Computed values

Crystal	Symmetry	System	Functional	DOS within ~0.4 eV of EF [states/eV per atom]
TaW3SSe7	P3m1	neutral Ta-on-W antisite (site 1 of 3), 36-atom cell	r2SCAN+SOC	0.273